r2SCAN+rVV10 predicts that Pr-doped polar orthorhombic Hf₀.₅Zr₀.₅O₂ (Pca2₁) with Pr on 6.25% of cation sites and charge-compensating vacancies on 1.56% of O sites (stress-free, Hf₁₅Zr₁₅Pr₂O₆₃ SQS supercell, one configuration) has an effective coordination number of Pr of 6.5, a mean bond length around Pr of 2.363 Å, an effective coordination number of Hf of 6.7, a mean bond length around Hf of 2.132 Å, an effective coordination number of Zr of 6.6 and a mean bond length around Zr of 2.141 Å.